Simulation summary

## Na2ScNiF7 (Imma)
r²SCAN results
net spin moment: 0.00 Bohr magnetons per atom